We ran DFT-PBE on tetragonal Ag6InSn (#123) and found that its cell length a is 4.263 Å and its lattice constant c is 8.447 Å. We ran DFT-r2SCAN on hexagonal HfZr4 (#187) and found that its cell length a is 3.236 Å and its lattice constant c is 25.66 Å. When O substituting for N (site 3 of 3) in rhombohedral HfN5Zr4 (#166) (6.67% O doping) is calculated with DFT-PBE, the cell length a is 3.241 Å, the lattice constant c is 39.77 Å, the mean distance between the dopant and its 6 nearest neighbours is 2.379 Å and the per-atom volume change ΔV/V_0 is 0.150 %. We ran DFT-PBE on Ga substituting for Si in HfSiO4 (F-43m) (1 in 4) and found that its cell length a is 8.362 Å, its mean distance between the dopant and its 4 nearest neighbours is 1.828 Å and its per-atom volume change ΔV/V_0 is 4.329 %. When N substituting for O (site 4 of 4) in monoclinic MgO8W2Zn (#3) (1/16 substitution) is calculated with DFT-PBE, the cell length a is 4.740 Å, the length of lattice vector b is 5.806 Å, the lattice constant c is 4.992 Å, the average distance from the dopant site to its nearest neighbor is 1.866 Å and the per-atom volume change ΔV/V_0 is 0.927 %. When Cl substituting for O in β-NOTa (#14) (1/8 substitution) is calculated with DFT-PBE, the cell length a is 5.104 Å, the length of lattice vector b is 5.125 Å, the lattice constant c is 5.280 Å, the mean distance between the dopant and its 3 nearest neighbours is 2.376 Å and the per-atom volume change ΔV/V_0 is 4.111 %. When Bi substituting for Te in HfZrSe3Te (P3m1) (1 in 4) is calculated with r²SCAN+D3(BJ), the cell length a is 3.788 Å, the lattice constant c is 12.81 Å, the mean distance between the dopant and its 3 nearest neighbours is 3.045 Å and the per-atom volume change ΔV/V_0 is -0.383 %. When Cl substituting for Se (site 3 of 3) in trigonal Ga2In2Se3Te (#156) (1/12 substitution) is calculated with PBE+D3(BJ), the cell length a is 3.979 Å, the lattice constant c is 16.40 Å, the mean distance between the dopant and its 3 nearest neighbours is 2.718 Å and the per-atom volume change ΔV/V_0 is 0.254 %.